* AgZn2GaSe4 [I-42m], (102) surface: r2SCAN meta-GGA surface energy per unit area 0.4 J/m²
* AsBr6HgRb2 [Fm-3m], (331) surface plane: r2SCAN+rVV10 surface energy per unit area 0.2 J/m²
* GaSc5Te4 [I4/m], (110) surface plane: r2SCAN+rVV10 surface energy per unit area 0.7 J/m²
* CaEuTbNbO6 [P-1], (1-12) surface: r2SCAN meta-GGA surface energy per unit area 1.2 J/m²
* SiW [P213], (210) surface plane: r2SCAN meta-GGA surface energy per unit area 2.6 J/m²
* PtS5Y6 [C2/m], (10-1) surface plane: r2SCAN meta-GGA surface energy per unit area 0.8 J/m²
* parkerite-type Bi2Rh3S2, (001) surface plane: r2SCAN+rVV10 surface energy per unit area 0.4 J/m²
* Ag2BaSiTe4 [I222], (010) surface plane: r2SCAN+rVV10 surface energy per unit area 0.3 J/m²
* BaLaMgO6Ru [I-4], (103) surface plane: r2SCAN meta-GGA surface energy per unit area 1.4 J/m²
* PbSn4Te5 [I4/mmm], (001) surface: r2SCAN+rVV10 surface energy per unit area 0.3 J/m²
* Nb3O20TaV4 [Pm], (001) surface plane: r2SCAN meta-GGA surface energy per unit area 0.7 J/m²
* BeHg3Se4 [P-43m], (100) surface plane: r2SCAN+rVV10 surface energy per unit area 0.3 J/m²
* C2HfTa3 [P3m1], (01-12) surface plane: r2SCAN meta-GGA surface energy per unit area 2.4 J/m²
* Hg2P4SiSn [I-4], (211) surface plane: r2SCAN meta-GGA surface energy per unit area 0.6 J/m²
* Er11Ir4Tl9 [Cmmm], (100) surface plane: r2SCAN meta-GGA surface energy per unit area 1.0 J/m²
* Hf4O [Cmce], (021) surface plane: r2SCAN meta-GGA surface energy per unit area 2.1 J/m²